Computed values

rigid-ion Morse (force field) gives SnSiO4 (P-6m2, #187) a volume of 23 A^3/atom.